MgB2TiO6 [R-3, rhombohedral] by DFT-PBEsol -> Voigt–Reuss–Hill shear modulus 89.29 GPa, Young's modulus (Voigt–Reuss–Hill average) 224.2 GPa, elastic tensor component C11 350.5 GPa, elastic tensor component C12 103.0 GPa
GaBAsN [Cm, monoclinic] by DFT-PBEsol -> Voigt–Reuss–Hill shear modulus 94.82 GPa, Young's modulus (Voigt–Reuss–Hill average) 233.2 GPa, maximum zone-centre vibrational frequency of the computational cell 876.9 cm-1, energy of mixing ΔE_mix (reference states: GaBN2 and GaBAs2, both in space group P3m1) 61.59 meV per atom, Poisson's ratio (Hill) 0.230, speed of sound (longitudinal, polycrystalline) 6.926 km/s
SnSi2C3 [Imm2] by PET-MAD-S 1.6 (machine-learned potential) -> Voigt–Reuss–Hill shear modulus 145.7 GPa, Young's modulus (Voigt–Reuss–Hill average) 347.4 GPa, Poisson's ratio (Hill) 0.192, empirical Vickers hardness estimate 22.00 GPa, speed of sound (longitudinal, polycrystalline) 8.892 km/s, transverse elastic wave velocity in the polycrystal 5.489 km/s
In3Sb3SeTe5S3 [Cm] by MACE-MPA-0+D3(BJ) (machine-learned potential) -> Voigt–Reuss–Hill shear modulus 13.09 GPa, Young's modulus (Voigt–Reuss–Hill average) 34.43 GPa, maximum zone-centre vibrational frequency of the computational cell 235.3 cm-1, energy of mixing ΔE_mix (reference states: In3Sb3SeTe8 and In3Sb3SeS8, both in space group Cm) 25.15 meV per atom, Poisson's ratio (Hill) 0.315, speed of sound (longitudinal, polycrystalline) 2.826 km/s
Au3Ag2Cu7 [P-4m2, tetragonal] by PET-OMat-S (machine-learned potential) -> Voigt–Reuss–Hill shear modulus 31.95 GPa, Young's modulus (Voigt–Reuss–Hill average) 88.49 GPa, elastic tensor component C11 148.9 GPa, elastic tensor component C12 124.3 GPa, elastic tensor component C13 111.3 GPa, elastic tensor component C33 162.3 GPa
Tl4In3GaSe8 [P-42m, tetragonal] by PET-OMAD-S (machine-learned potential) -> Voigt–Reuss–Hill shear modulus 13.27 GPa, Young's modulus (Voigt–Reuss–Hill average) 34.36 GPa, maximum zone-centre vibrational frequency of the computational cell 239.8 cm-1, energy of mixing ΔE_mix (reference states: TlInSe2 and TlGaSe2, both in space group I4/mcm) 3.276 meV per atom, Poisson's ratio (Hill) 0.295, speed of sound (longitudinal, polycrystalline) 2.511 km/s
PdNiGe2 [Pmn21] by MACE-MPA-0 (machine-learned potential) -> Voigt–Reuss–Hill shear modulus 44.25 GPa, Young's modulus (Voigt–Reuss–Hill average) 118.1 GPa, Poisson's ratio (Hill) 0.335, speed of sound (longitudinal, polycrystalline) 4.579 km/s, transverse elastic wave velocity in the polycrystal 2.281 km/s, Debye characteristic temperature from elastic data 307.9 K
In3Al3AsP2Bi3 [Cm, monoclinic] by DFT-PBE -> Voigt–Reuss–Hill shear modulus 23.59 GPa, Young's modulus (Voigt–Reuss–Hill average) 60.26 GPa, maximum zone-centre vibrational frequency of the computational cell 385.6 cm-1, energy of mixing ΔE_mix (reference states: InAlAsBi and InAlPBi, both in space group R3m) -0.226 meV per atom, Poisson's ratio (Hill) 0.277, speed of sound (longitudinal, polycrystalline) 3.747 km/s
In3PAsSb [P3m1, trigonal] by DFT-PBEsol -> Voigt–Reuss–Hill shear modulus 24.60 GPa, Young's modulus (Voigt–Reuss–Hill average) 64.09 GPa, elastic tensor component C11 90.40 GPa, elastic tensor component C12 38.45 GPa, elastic tensor component C13 31.64 GPa, elastic tensor component C33 102.3 GPa
B12AsP [R3m, rhombohedral] by PBEsol+D3(BJ) -> Voigt–Reuss–Hill shear modulus 183.6 GPa, Young's modulus (Voigt–Reuss–Hill average) 423.6 GPa, maximum zone-centre vibrational frequency of the computational cell 1060 cm-1, energy of mixing ΔE_mix (reference states: B6P and B6As, both in space group R-3m) 3.958 meV per atom, Poisson's ratio (Hill) 0.154, speed of sound (longitudinal, polycrystalline) 11.86 km/s
Bi4Se4I3Br [Pm, monoclinic] by PET-OMAD-S (machine-learned potential) -> Voigt–Reuss–Hill shear modulus 7.49 GPa, Young's modulus (Voigt–Reuss–Hill average) 19.28 GPa, maximum zone-centre vibrational frequency of the computational cell 179.9 cm-1, Poisson's ratio (Hill) 0.287, speed of sound (longitudinal, polycrystalline) 1.881 km/s, transverse elastic wave velocity in the polycrystal 1.028 km/s
KNaTaAsO6 [F-43m, cubic] by DFT-PBE -> Voigt–Reuss–Hill shear modulus 127.0 GPa, Young's modulus (Voigt–Reuss–Hill average) 308.5 GPa, maximum zone-centre vibrational frequency of the computational cell 857.3 cm-1, energy of mixing ΔE_mix (reference states: Na2TaAsO6 and K2TaAsO6, both in space group R-3) 9.639 meV per atom
SeS5 [P1, triclinic] by PBE+D3(BJ) -> Voigt–Reuss–Hill shear modulus 9.74 GPa, Young's modulus (Voigt–Reuss–Hill average) 24.50 GPa, Poisson's ratio (Hill) 0.258, speed of sound (longitudinal, polycrystalline) 3.283 km/s, transverse elastic wave velocity in the polycrystal 1.875 km/s, Debye characteristic temperature from elastic data 215.3 K
PtNiGeSi [Pmn2_1, orthorhombic] by PET-OMat-S (machine-learned potential) -> Voigt–Reuss–Hill shear modulus 51.30 GPa, Young's modulus (Voigt–Reuss–Hill average) 137.8 GPa, Poisson's ratio (Hill) 0.343, speed of sound (longitudinal, polycrystalline) 4.620 km/s, transverse elastic wave velocity in the polycrystal 2.257 km/s, Debye characteristic temperature from elastic data 308.7 K
Bi8O8Te3Se [C2/m, monoclinic] by SevenNet-l3i5 (machine-learned potential) -> Voigt–Reuss–Hill shear modulus 24.50 GPa, Young's modulus (Voigt–Reuss–Hill average) 65.62 GPa, maximum zone-centre vibrational frequency of the computational cell 422.1 cm-1, energy of mixing ΔE_mix (reference states: Bi2O2Se and Bi2O2Te, both in space group I4/mmm) 1.914 meV per atom, Poisson's ratio (Hill) 0.339, speed of sound (longitudinal, polycrystalline) 3.306 km/s
Sn2Pb2Se3S [I4/mmm, tetragonal] by PET-OMAD-S (machine-learned potential) -> Voigt–Reuss–Hill shear modulus 23.00 GPa, Young's modulus (Voigt–Reuss–Hill average) 59.93 GPa, maximum zone-centre vibrational frequency of the computational cell 143.7 cm-1
Cd4Hg4Te3SSe4 [R3m, rhombohedral] by Stillinger-Weber (force field) -> Voigt–Reuss–Hill shear modulus 20.98 GPa, Young's modulus (Voigt–Reuss–Hill average) 55.04 GPa, elastic tensor component C11 78.31 GPa, elastic tensor component C12 34.87 GPa, elastic tensor component C13 32.17 GPa, elastic tensor component C33 82.84 GPa
Pd3PtS4 [Fmmm, orthorhombic] by DFT-PBEsol -> Voigt–Reuss–Hill shear modulus 23.28 GPa, Young's modulus (Voigt–Reuss–Hill average) 65.68 GPa, maximum zone-centre vibrational frequency of the computational cell 431.7 cm-1, energy of mixing ΔE_mix (reference states: PtS and PdS, both in space group P42/mmc) -0.825 meV per atom, Poisson's ratio (Hill) 0.411, speed of sound (longitudinal, polycrystalline) 4.596 km/s
MoSeTe [P6_3mc, hexagonal] by MACE-MPA-0+D3(BJ) (machine-learned potential) -> Voigt–Reuss–Hill shear modulus 26.68 GPa, Young's modulus (Voigt–Reuss–Hill average) 67.80 GPa, elastic tensor component C11 129.9 GPa, elastic tensor component C12 32.76 GPa, elastic tensor component C13 21.12 GPa, elastic tensor component C33 63.20 GPa
Co4Mn3WP4 [Pm, monoclinic] by MACE-MPA-0 (machine-learned potential) -> Voigt–Reuss–Hill shear modulus 100.6 GPa, Young's modulus (Voigt–Reuss–Hill average) 244.1 GPa, maximum zone-centre vibrational frequency of the computational cell 413.2 cm-1, energy of mixing ΔE_mix (reference states: CoWP and CoMnP, both in space group Pnma) 8.630 meV per atom
spinel Y2MgSe4 by PET-OMAD-S (machine-learned potential) -> Voigt–Reuss–Hill shear modulus 18.70 GPa, Young's modulus (Voigt–Reuss–Hill average) 50.19 GPa, elastic tensor component C11 68.46 GPa, elastic tensor component C12 45.22 GPa, elastic tensor component C44 25.73 GPa, Poisson's ratio (Hill) 0.342
Co3NiH4 [Pm-3m] by PET-OMat-S (machine-learned potential) -> Voigt–Reuss–Hill shear modulus 77.47 GPa, Young's modulus (Voigt–Reuss–Hill average) 206.6 GPa, maximum zone-centre vibrational frequency of the computational cell 717.0 cm-1, energy of mixing ΔE_mix (reference states: NiH and CoH, both in space group Fm-3m) 28.02 meV per atom, Poisson's ratio (Hill) 0.333, speed of sound (longitudinal, polycrystalline) 6.294 km/s
Mg2CdSnZn4O8 [P1] by SevenNet-l3i5 (machine-learned potential) -> Voigt–Reuss–Hill shear modulus 20.25 GPa, Young's modulus (Voigt–Reuss–Hill average) 56.93 GPa, maximum zone-centre vibrational frequency of the computational cell 497.5 cm-1, energy of mixing ΔE_mix (reference states: MgCdZn2O4 and MgSnZn2O4, both in space group P1) -7.265 meV per atom, Poisson's ratio (Hill) 0.406, speed of sound (longitudinal, polycrystalline) 5.010 km/s
CsRbNaScF6 [F-43m, cubic] by SevenNet-l3i5+D3(BJ) (machine-learned potential) -> Voigt–Reuss–Hill shear modulus 21.84 GPa, Young's modulus (Voigt–Reuss–Hill average) 55.04 GPa, maximum zone-centre vibrational frequency of the computational cell 481.8 cm-1, energy of mixing ΔE_mix (reference states: Rb2NaScF6 and Cs2NaScF6, both in space group Fm-3m) 2.933 meV per atom
SnPbSi2Ge4 [Cm, monoclinic] by DFT-PBE -> Voigt–Reuss–Hill shear modulus 34.00 GPa, Young's modulus (Voigt–Reuss–Hill average) 83.93 GPa, maximum zone-centre vibrational frequency of the computational cell 363.8 cm-1, energy of mixing ΔE_mix (reference states: SnSiGe2 and PbSiGe2, both in space group Cm) 2.957 meV per atom, Poisson's ratio (Hill) 0.234, speed of sound (longitudinal, polycrystalline) 4.296 km/s
Li2Zn2PAs [R3m] by PET-OMat-S (machine-learned potential) -> Voigt–Reuss–Hill shear modulus 49.81 GPa, Young's modulus (Voigt–Reuss–Hill average) 116.6 GPa, elastic tensor component C11 125.9 GPa, elastic tensor component C12 26.08 GPa, elastic tensor component C13 23.53 GPa, elastic tensor component C33 132.8 GPa
Si5Ge3 [P-43m] by GFN1-xTB (tight binding) -> Voigt–Reuss–Hill shear modulus 40.80 GPa, Young's modulus (Voigt–Reuss–Hill average) 104.4 GPa, enthalpy of mixing ΔH_mix with respect to pure Fd-3m silicon and Fd-3m germanium -67.08 meV per atom, Poisson's ratio (Hill) 0.280, empirical Vickers hardness estimate 6.161 GPa, speed of sound (longitudinal, polycrystalline) 6.401 km/s
Ca2SnP2Cl2 [Pm] by PET-OMat-S (machine-learned potential) -> Voigt–Reuss–Hill shear modulus 12.98 GPa, Young's modulus (Voigt–Reuss–Hill average) 34.25 GPa
BiSbSe3 [R3m, rhombohedral] by PET-OMAD-S+D3(BJ) (machine-learned potential) -> Voigt–Reuss–Hill shear modulus 24.90 GPa, Young's modulus (Voigt–Reuss–Hill average) 63.95 GPa, elastic tensor component C11 81.53 GPa, elastic tensor component C12 27.27 GPa, elastic tensor component C13 39.25 GPa, elastic tensor component C33 69.58 GPa
In2AlGaO6 [R3] by MACE-MPA-0+D3(BJ) (machine-learned potential) -> Voigt–Reuss–Hill shear modulus 84.50 GPa, Young's modulus (Voigt–Reuss–Hill average) 218.2 GPa, maximum zone-centre vibrational frequency of the computational cell 648.6 cm-1, energy of mixing ΔE_mix (reference states: InGaO3 and InAlO3, both in space group R3c) 2.505 meV per atom, Poisson's ratio (Hill) 0.291, speed of sound (longitudinal, polycrystalline) 6.638 km/s
Ti2HfCN2 [I4/mmm] by PET-OMAD-S (machine-learned potential) -> Voigt–Reuss–Hill shear modulus 167.3 GPa, Young's modulus (Voigt–Reuss–Hill average) 412.2 GPa, elastic tensor component C11 463.3 GPa, elastic tensor component C12 182.3 GPa, elastic tensor component C13 103.4 GPa, elastic tensor component C33 604.6 GPa
TiIrO4 [Cmmm, orthorhombic] by SevenNet-l3i5 (machine-learned potential) -> Voigt–Reuss–Hill shear modulus 77.48 GPa, Young's modulus (Voigt–Reuss–Hill average) 209.2 GPa